First-principles data

When a perovskite superlattice with SrTiO3 and SrZrO3 layered parallel to the (001) plane (monoclinic Pc, 3:1 cation planes per period, zero-stress geometry) is calculated with DD-PBE0 on r²SCAN+rVV10 geometries (remark: not checked against measurements; its symmetry isn't settled), the calculated band gap is 3.9 eV. When Mg/Ta co-doped orthorhombic Pbcn HfO2 with 6.25% Mg and 12.5% Ta on the cation sites (zero pressure, one Hf26Ta4Mg2O64 SQS) is calculated with r²SCAN+rVV10 (remark: not checked against measurements), the calculated band gap (counting any defect levels) is 4.4 eV.